At the DD-PBE0 level, amorphous InGaZnO4 (quenching rate = 270 K/ps) with one O atom replaced by N (O site, original bond lengths Ga–O 1.90 Å, Zn–O 1.98 and 2.05 Å, In–O 2.19 Å, EF at the CBM, referenced to ½N2 and ½O2) (remark: a learned potential made the glass; not checked against measurements, and a related check on crystals missed; one site in one model) shows an energy of formation for charge state +1 of 6.02 eV and an energy of formation for charge state -1 of 3.55 eV.
At the optB88-vdW//rev-vdW-DF2 level, Ru(CH2CHCHCH)(CO)3 adsorbed on the Ru(0001) surface (remark: the same calculation in rev-vdW-DF2 missed its lab check) shows a ΔE_form (ref. Ru(s), CH4(g), H2O(g), H2(g)) of 6.21 eV.
At the RPBE//rev-vdW-DF2 level, MoO2(C2H4)I adsorbed on Mo(110) (remark: the same calculation in rev-vdW-DF2 missed its lab check) shows an energy of formation from Mo(s), CH4(g), HI(g), H2O(g) and H2(g) of -1.16 eV.
At the r²SCAN+rVV10//rev-vdW-DF2 level, Rh(C2H4)Cl2 adsorbed on the Rh(111) surface (remark: the same calculation in rev-vdW-DF2 missed its lab check; the slab's lower magnetic state isn't used) shows a ΔE_form (ref. Rh(s), CH4(g), HCl(g), H2(g)) of -0.38 eV.
According to PBEsol on r²SCAN geometries, Zr vacancy in amorphous Ni50Zr50 (mean of the per-site values) (remark: not checked against measurements; a learned potential made the glass; only 2 sites gave a value; sites were chosen for an easy hop of the host's atom) has a defect formation energy with the Zr chemical potential taken from bulk Zr of 2.42 eV.
According to HSE, one F atom replacing one O atom in amorphous In-Ga-Zn oxide (In:Ga:Zn atomic ratio 10:1:1) (O site with Ga–O = 1.84 Å and In–O = 2.04, 2.14 Å before defect formation, EF = E_CBM, chemical potentials from ½F2 and ½O2) (remark: a learned potential made the glass; not checked against measurements; one site in one model) has an energy of formation for charge state +1 of -0.99 eV.
According to r²SCAN+rVV10//rev-vdW-DF2, CH3C(ads) on CoSi2(110) with Co/Si termination (remark: the same calculation in rev-vdW-DF2 missed its lab check) has a ΔEf [CH4(g)/H2(g) reference] of 1.64 eV.
According to rev-vdW-DF2, SiCH3 adsorbed on the Ir(111) surface (remark: this method missed its lab check) has a formation energy E_f with respect to gaseous CH4, SiH4 and H2 of -2.12 eV.